Calculated properties

When a SrPd₈Cu₄(101) slab (I4/mmm, no. 139) is calculated with r2SCAN, the surface energy is 1.50 J/m2.
We ran AMSET without the carriers' screening of phonons (r2SCAN's bands fitted to HSE06's, with spin-orbit coupling) on Zn₂WO₄ (C2/c, no. 15) and found that its mobility of electrons at 900 K by AMSET is 1 cm²/(V s), its peak power factor with electrons at 900 K by AMSET is 3.5 μW/(cm K²), its Seebeck coefficient with 10¹⁹ electrons per cm³ at 900 K by AMSET is -559 μV/K, its peak figure of merit with electrons at 900 K for an assumed lattice is 0.29, its mobility of electrons at 900 K by AMSET along the second-best axis is 1 cm²/(V s) and its rate at which polar phonons scatter electrons in the pure crystal at 900 K is 805.4 per ps.
When a CsY(SeO₃)₂(111) slab (Pa-3, no. 205) is calculated with r2SCAN, the surface energy is 0.61 J/m2.
We ran r2SCAN on Heusler CuAuZn₂ (Fm-3m, no. 225) and found that its net moment is 0.00 μB/atom.